Task: estimate the r2SCAN+rVV10 result for LiZr2Ir2CuSn2 (R3m, #160).
Answer: atomic volume 17 Å³/atom

Task: estimate the Boltzmann equation in the hybrid HSE06 result for iron orthosilicate (Pnma, #62) (temperature: 300) (remark: without scattering by spins, k-mesh untested).
Answer: average κ_L at 300 K (HSE06, BTE) 3.65 W/(m·K), HSE06-BTE phonon thermal conductivity at 300 K, minimised over all directions 1.89 W/(m·K) and max-to-min anisotropy ratio of the phonon thermal conductivity at 300 K from HSE06 BTE calculations 2.43
When Fe2SiO4 (Pnma) is measured, the thermal conductivity is 3.5 W/(m K) (296 K).

Task: estimate the Boltzmann equation in PET-MAD, on a structure that the potential relaxed and DFT didn't result for CsHgScTe3 (Cmcm, #63) (temperature: 300).
Answer: off-diagonal share of the lattice thermal conductivity at 300 K in an MLIP-based BTE calculation 15.18 %, fraction of the scattering of heat-carrying phonons arising from four-phonon (4ph) processes at 300 K in a Boltzmann transport calculation with a machine learning interatomic potential (MLIP) 15.2 %, mean free path above which phonons carry half of the heat at 300 K (Boltzmann transport, machine-learned potential) 6.0 nm, a-axis lattice thermal conductivity at 300 K (BTE, machine-learned potential) 0.96 W/(m·K), lattice thermal conductivity κ_b at 300 K from BTE calculations with an ML potential 0.25 W/(m·K) and lattice thermal conductivity along the c axis at 300 K (BTE, MLIP) 0.69 W/(m·K)

Q: What does r2SCAN+rVV10 give for Li7N2H (R-3m, #166)?
A: The D_calc is 1.22 g/cc, the energy relative to competing phases is 36 meV/atom and the cohesive energy E_c is 2.76 eV atom⁻¹.

Task: estimate the r2SCAN+rVV10 result for AgCd2InS4 (I-4).
Answer: bulk modulus 63 GPa

Task: estimate the the bands' velocities (r2SCAN, with PBEsol's spin-orbit correction) result for D022 TaNi3 (I4/mmm) (spin-orbit: if heavy).
Answer: Drude plasma energy at the r2SCAN level, with any correction for the spin-orbit interaction 4.30 eV

Q: What does HSEsol give for Ta2O3Cl3 (Amm2, #38)?
A: The computed min. direct gap is 1.55 eV and the D_calc is 4.44 g/cc.

Q: What does r2SCAN+rVV10 give for Rb5Li4Mg6H7F14 (Cmmm, #65)?
A: The formation energy from the elements is -2.4 eV atom⁻¹.

Task: estimate the Boltzmann equation in the hybrid HSE06, with Rh's mass set to 27 result for RhBO3 (R-3c, #167) (temperature: 300, mass of: Rh, mass: 27.0).
Answer: orientationally averaged κ_ph at T = 300 K from the BTE with HSE06 force constants and an artificial mass for one element 84.87 W/(m·K), largest eigenvalue of the κ_l tensor at 300 K (Peierls–Boltzmann equation, HSE06, mass of one species rescaled) 85.80 W/(m·K), smallest eigenvalue of κ_lat (HSE06, phonon BTE, T = 300 K, one element's mass altered) 84.41 W/(m·K), phonon thermal conductivity anisotropy (highest/lowest direction) at 300 K from the Boltzmann equation in HSE06, with mass substitution on one element 1.02, mean lattice thermal conductivity κ_l at 300 K from HSE06 Boltzmann transport, with all elements monoisotopic and one assigned a different mass 86.63 W/(m·K) and average phonon linewidth-to-frequency ratio at 300 K from the HSE06 Boltzmann transport equation with the mass of one element altered 0.30 %

Q: What does HSE06 give for Mg5ZnSb4 (P3m1, #156)?
A: The computed energy gap is 0.4 eV.

Q: What does r2SCAN+rVV10 give for Sc2TaAs2N (P63/mmc, #194)?
A: The formation energy from the elements is -1.3 eV atom⁻¹.

Task: estimate the PBEsol result for Ba4Bi3HgO12 (R-3c).
Answer: atomic volume 16 Å³/atom

Q: What does r2SCAN give for ScBeSi (P63/mmc, #194)?
A: The formation energy from the elements is -0.6 eV atom⁻¹.

Q: What does r2SCAN give for ScTa2N3 (R-3m, #166)?
A: The D_calc is 11.66 g/cc, the energy relative to competing phases is 40 meV/atom, the cohesive energy E_c is 7.38 eV atom⁻¹ and the N(E_F) is 0.02 per eV per atom.

Q: What does r2SCAN give for the (11-23) surface plane of Y7ZrW4N16 (R-3m, #166)?
A: The γ_surf is 1.3 J m⁻².

Q: What does Boltzmann equation in r2SCAN give for NaLuMg6S8 (R-3m, #166) (temperature: 300)?
A: The BTE-calculated mean phonon thermal conductivity κ_ph at 300 K using the r²SCAN functional is 8.80 W/(m·K), the smallest principal value of the lattice thermal conductivity tensor at 300 K calculated with the r²SCAN functional is 2.14 W/(m·K), the κ_L,max/κ_L,min (r2SCAN, 300 K) is 5.7, the average frequency-normalised phonon broadening at 300 K at the r2SCAN level is 1.2 % and the ratio of coherence conductivity κ_c to total lattice thermal conductivity κ_L at 300 K (BTE with the r2SCAN functional) is 2.01 %.

Q: What does r2SCAN give for Sr3In4Ga2As6 (P63mc, #186)?
A: The magnetization M is 0.0 μB per atom.

Task: estimate the r2SCAN result for the (201) surface plane of Ta2Nb4PtAl (Pmmm, #47).
Answer: E_vac − E_F 4.2 eV

Q: What does r2SCAN+rVV10 give for GeW2S6 (P-3m1, #164)?
A: The bulk modulus is 55 GPa.

Q: What does rev-vdW-DF2 give for NaGaGe3 (Pnma, #62)?
A: The D_calc is 4.76 g/cc, the energy relative to competing phases is 26 meV/atom and the N(E_F) is 0.04 per eV per atom.

Q: What does vdW-DF3-opt2 give for CsCdInS3 (Cmcm)?
A: The atomic volume is 27 Å³/atom.

Q: What does r2SCAN give for K3Ge (P1, #1)?
A: The formation energy from the elements is -0.1 eV atom⁻¹.

Q: What does phonons alone in r2SCAN, at 300 K give for DyMgB4 (Cmmm)?
A: The mean free path of conduction electrons at 300 K with the r2SCAN meta-GGA is 21.4 nm.

Task: estimate the r2SCAN result for NaCu3Re6Te3S8 (R-3c).
Answer: D_calc 6.60 g/cc and cohesive energy E_c 4.66 eV atom⁻¹